Simulation summary

α-molybdenum(VI) oxide (space group Pnma), B_Mo by r2SCAN+rVV10 (remark: this charge state isn't settled) -> distance from the B atom to its nearest neighbour, O (charge +3) 1.35 Å, displacement of the B atom from the lattice site (charge +3) 1.48 Å
interstitial hydrogen in amorphous In₂O₃, 180-atom sample no. 4 by HISS + transition-state theory with r2SCAN prefactors (remark: a learned potential made the glass; the activation energy is too high, to judge by measurements) -> log10 of the diffusivity's Arrhenius prefactor in cm²/s (charge +1, 100 to 400 °C) -1.0
silver (Ag) (space group Fm3̄m), Cu replacing Ag at the coherent twin interface with (111) twin plane by r2SCAN (VASP) (remark: not checked against measurements) -> segregation energy (on the site nearest the fault plane, negative if bound) 0.002 eV
polar o-phase (Pca21) Hf₀.₅Zr₀.₅O₂ (010) film with 6 layers of metal ions and vacuum on both sides, polar axis c, Hf and Zr in alternate planes, 2×1 cell, bare, doped with 1 Ge for Hf per 53 Å² cell, dopants in the outermost cation layer by one-shot HSE06 on r2SCAN+rVV10 orbitals and geometries (remark: not checked against measurements; the k-mesh can miss a band edge) -> ionisation energy (face near the dopants) 8.60 eV, ionisation energy (far face) 8.84 eV, electron affinity (face near the dopants) 3.20 eV, electron affinity (far face) 3.44 eV, calculated band gap (counting any surface states) 5.40 eV
zinc-blende GaAs (space group F-43m), B on Ga's site next to Cu on Ga's site, charge 0, atom: B with 4 As at 2.13 to 2.18 Å, part of the defect by r2SCAN ΔSCF (remark: such values missed their lab check, which had only other elements; the ground state's spin is unsure; one k-point can split like atoms by about 0.3 eV) -> initial-state part of the B 1s shift (relative to B on Ga's site at charge 0) -0.21 eV
orthorhombic Hf₀.₅Zr₀.₅O₂ (space group Pbca, antipolar), clamped to the polar phase's (101) plane at +3% biaxial strain, in its own lowest orientation, one quasi-random Hf16Zr16O64 cell by DFT (LDA) (remark: not checked against measurements) -> energy relative to the polar Pca21 film -9.8 meV per formula unit
gaseous Se(NMe2), name: (dimethylamido)selenium by G0W0@ωB97X-D3(BJ)//ωB97X-D3(BJ) (remark: not checked against measurements) -> binding energy of occupied level 13 (counted from the highest, with levels of like energy grouped) 19.1 eV, binding energy of occupied level 14 (counted from the highest, with levels of like energy grouped) 19.6 eV, binding energy of occupied level 15 (counted from the highest, with levels of like energy grouped) 22.4 eV, binding energy of occupied level 16 (counted from the highest, with levels of like energy grouped) 23.6 eV, binding energy of occupied level 17 (counted from the highest, with levels of like energy grouped) 28.8 eV
(111)-oriented SrZrO₃/BaZrO₃ perovskite superlattice, 3 and 1 cation planes in turn, stress-free, space group P21, pseudocubic axes a ≤ b ≤ c, single domain at 0 K and fixed strain by DFT (LDA) (remark: not checked against measurements; the cell is polar, so this may be a frozen ferroelectric's response) -> lowest principal static permittivity 31.6, middle principal static permittivity 36.8, highest principal static permittivity 37.6
SiO₂ (amorphous, surface OH: 4.1 nm⁻²), band of the O-H stretch of hydrogen-bonded OH bonded to Si (one mode per cell) at the reacting site after the step O-H* + O-HfI3* → (O)2HfI2* + HI (earlier: HfI4 binds at O-H and loses I as HI), 1.5 nm² cell by DFT-PBEsol (remark: not checked against measurements; one small patch, and a learned potential made the glass; the product may have lower forms) -> infrared intensity (per cell, field normal to the surface) 2.9 km/mol
diamond (Fd-3m) with Sn on 0.781% of the C sites (1.4×10²¹ cm⁻³), periodic array of neutral dopants, at the undoped r2SCAN lattice, no spin-orbit coupling by DFT-r2SCAN (remark: the same calculation in HSE06 missed its lab check) -> calculated change in the band gap on doping (between the host-like band edges) -0.426 eV
β-Ga₂O₃(010) slab hydroxylated with 5.8 terminal and 5.8 bridging OH per nm², reaction O-H* + SiH2Cl2 → O-SiH2Cl* + HCl (first ligand exchange), 1.37 nm² cell by transition-state theory on HSE06-D3(BJ)//r2SCAN+rVV10 (remark: r2SCAN+rVV10 missed its lab check on barriers; a higher saddle may lie on the way; a lower path may exist; other bonds change too) -> log10 of the rate of crossing the barrier in s⁻¹ (from the gas at 1 Torr, per free site, 100 °C) 2.9, log10 of the rate of crossing the barrier in s⁻¹ (from the gas at 1 Torr, per free site, 200 °C) 2.5, log10 of the rate of crossing the barrier in s⁻¹ (from the gas at 1 Torr, per free site, 300 °C) 2.2, log10 of the rate of crossing the barrier in s⁻¹ (from the gas at 1 Torr, per free site, 400 °C) 2.0
amorphous indium gallium zinc oxide with an atomic ratio of In:Ga:Zn = 10:1:1, In atom (bonded to 6 O; 3.06 Å from the defect) at interstitial H (charge -1; as H on metal; nearest metals In at 1.8 Å, In at 2.6 Å, In at 2.9 Å, In at 3.0 Å and In at 3.1 Å) by DFT-r2SCAN (remark: not checked against measurements; a learned potential made the glass; the structure isn't a minimum in HSE06; usually not the lowest form at this charge; without the cell's charged background, about 0.2 eV higher per unit of positive charge; with the core hole its sign may differ) -> initial-state In 1s binding-energy shift (relative to its element's mean in the defect-free film) -0.23 eV, initial-state In 1s binding-energy shift (relative to the same atom without the defect) 0.01 eV